Calculated properties

We ran r2SCAN on the recoil ejection of H from the surface of H-passivated 2×1 Si(100) surface with each dimer atom capped by a single H (H knocked outward at 0° to the surface normal, no atom higher, 1 H-Si bond to the substrate, 1.18 nm² supercell at 0 K) and found that its r(H–Si) of the bond to the substrate prior to the kick is 1.49 Å and its Bader charge on the kicked H atom before the kick is -0.61 e.